Calculations on monoclinic Ho3Sc2S7 (Cm) (gap: HSE06, wavelength: 365, period: 100, width: 30, height: 150) with PBEsol, with independent particles yield a film n at 365 nm of 3.49 and a film k at 365 nm of 1.33.

Calculations on hexagonal CaMg2Cu9 (P6_3/mmc) with r2SCAN yield a magnetization M of 0.00 μ_B/atom.

With Eliashberg theory (on r2SCAN's linear response, with PBEsol's spin-orbit correction), we obtain for orthorhombic Ag3Au5 (Cmmm) an electronic heat capacity coefficient calculated with r2SCAN, after any correction for spin-orbit interaction of 6.27 mJ/(mol K²), a T_c (anisotropic Eliashberg, r2SCAN, any SOC correction included) of 0.0 K, an electron-phonon coupling constant of 0.21, an isotropic Eliashberg T_c (r2SCAN, SOC-corrected where applicable) of 0.0 K, a r2SCAN λ⟨ω²⟩ with spin-orbit correction where applied of 23 meV² and an Allen–Dynes logarithmic average frequency of 9.1 meV.

With r2SCAN, we obtain for monoclinic RuIr2Te6 (C2/m) a mean free path above which phonons carry half of the heat at 300 K (Boltzmann transport, r²SCAN) of 64.3 nm and a r2SCAN BTE 4ph share of heat-carrying phonon scattering at T = 300 K of 5.1 %.

Calculations on tetragonal ordered AlSb0.5P0.5 (I-42d) with r2SCAN+rVV10 yield a bulk modulus B of 73 GPa.

With r2SCAN, we obtain for monoclinic Y3Au4Ga7 (C2/m) a magnetization M of 0.00 μ_B/atom.

Calculations on La4ZrN5 (I4) with r2SCAN, with independent particles yield a film k at 248 nm of 1.27 and a film n at 248 nm of 2.75.

Calculations on AcTaO4 (Cmc21) with r2SCAN+rVV10 yield a magnetization M of 0.00 μ_B/atom.

Calculations on tetragonal NbRu with r2SCAN yield a formation energy of -0.21 eV atom⁻¹.

With r2SCAN, we obtain for tetragonal Zn2PI (I-42d) a magnetization M of 0.00 μ_B/atom.

With r2SCAN, we obtain for tetragonal HfNbSn (I4/mmm) a mass density of 10.36 g/cm3, an energy above the convex hull of competing phases of -2 meV atom⁻¹, a crystal binding energy relative to isolated atoms of 5.70 eV atom⁻¹ and a density of states at the Fermi level of 0.42 per eV per atom.

Calculations on tetragonal Ag2HgGeTe4 (I-4) with Boltzmann equation in r2SCAN+rVV10 yield a proportion of κ_L due to wave-like phonon tunnelling at 300 K (Boltzmann equation, r2SCAN) of 25.70 %, a highest-to-lowest directional ratio of lattice thermal conductivity κ_l at 300 K obtained by solving the BTE with r2SCAN force constants of 1.45, a lowest directional κ_L at 300 K (r2SCAN, phonon BTE) of 0.30 W/m-K, a mean relative phonon linewidth at 300 K (BTE, r2SCAN) of 7.29 %, a r2SCAN BTE lattice thermal conductivity at 300 K, averaged over x, y and z of 0.39 W/m-K and a direction-averaged lattice thermal conductivity κ_L for 20 nm grains at 300 K from dispersion-corrected r2SCAN of 0.298 W/m-K.

Calculations on Sr2AuSb (Fm-3m) with G0W0 from HSE06 with spin-orbit coupling yield an E_inv (G0W0, negative for inverted bands) of 0.91 eV and a classification margin from one-shot GW of 0.91 eV.

Calculations on cubic TaO (tantalum(II) oxide) (Pm-3m) with PBEsol yield a bulk modulus B of 284 GPa.

With r2SCAN with the coupling to phonons, we obtain for tetragonal BaSrZn (P4/nmm) an electronic heat capacity coefficient calculated with r2SCAN, after any correction for spin-orbit interaction of 8.86 mJ/(mol K²).

With HSE06, we obtain for cryolite-type trisodium hexafluorochromate a theoretical band gap of 6.01 eV.

Calculations on monoclinic Zn2CoTa2O8 (C2/c) with HSE06 (remark: the magnetic order is undecided) yield a magnetization M of 0.23 μ_B/atom.

With r2SCAN's bands fitted to HSE06's (with spin-orbit coupling), we obtain for rhombohedral MgSb2Te4 (R-3m) (temperature: 900, bands: hse06, doping: 20) a signed HSE06+SOC energy gap of the underlying bands (negative = overlap) of 0.30 eV.

Calculations on triclinic Bi6ZrO12 (P1) with HSE06 yield an atomic volume of 15.0 Å³/atom.

With r2SCAN, we obtain for MgSb2O6 (P-31m) a mass density of 5.75 g/cm3, an energy above the convex hull of competing phases of 72 meV atom⁻¹ and a crystal binding energy relative to isolated atoms of 4.53 eV atom⁻¹. In the lab, MgSb2O6 (bystromite, P42/mnm) shows a density of 5.7 g/cm³ (natural mineral).

With r2SCAN, we obtain for Li2HgGeO4 (I-42m) a magnetization M of 0.00 μ_B/atom.

Calculations on Nb3Ge2 (P4/mbm) with r2SCAN yield a mass density of 8.42 g/cm3, an energy above the convex hull of competing phases of 42 meV atom⁻¹, a crystal binding energy relative to isolated atoms of 5.90 eV atom⁻¹ and a density of states at the Fermi level of 0.61 per eV per atom.

Calculations on the (01-1) surface of BiZrO4 (P-1) with r2SCAN+rVV10 yield an IP of 6.09 eV.

Calculations on tetragonal KBaCu2Te4 (I4mm) with PBEsol yield a magnetization M of 0.00 μ_B/atom.

With r2SCAN, we obtain for PdTiF6 (R-3) a formation energy of -2.83 eV atom⁻¹.

Calculations on tetragonal Y5CuS4 (I4/m) (temperature: 300) with Boltzmann equation in the hybrid HSE06 (remark: without scattering by electrons; metallic, and in good metals electrons carry most of the heat; the lattice part leaves out scattering by electrons, so may be too high) yield a directionally averaged HSE06 κ_L at 300 K of 22.91 W/m-K, a min. principal κ_L (300 K, BTE, HSE06) of 21.92 W/m-K and a κ_ph anisotropy ratio (max/min, 300 K, HSE06-BTE) of 1.14.

With r2SCAN+U, with HSE06's ε∞, we obtain for triclinic CuHgMn2O6 (P-1) a static k value of 16.3.

Calculations on Aurivillius-phase strontium bismuth niobium oxide (Cmc2_1) with HSE06 yield a theoretical band gap of 3.59 eV. Measurements on SrBi2Nb2O9 (Cmc21) find a band gap of 3.43 eV (orthorhombic).

With vdW-DF-cx, we obtain for trigonal GeSb4Se7 (P-3m1) a magnetization M of 0.00 μ_B/atom.

Calculations on tetragonal Cu2GaBS4 (I-4) with PBEsol, with HSE06's band energies yield a weighted electron mobility μ(m*_DOS/m_e)^(3/2) of 120 cm² V⁻¹ s⁻¹ and an electron mobility along the c axis of 120 cm² V⁻¹ s⁻¹.

Calculations on monoclinic Ga2Si2O7 (C2/m) (without spin polarization) with r2SCAN+U+rVV10 yield a formation energy of -2.63 eV atom⁻¹.

With r2SCAN, for the best-conducting or the mean polarisation, we obtain for MoSi2-type FeAl2 (I4/mmm) a photon energy at which the imaginary part of the interband dielectric function reaches 1 (highest-conductivity polarization or polarization average) of 0.74 eV.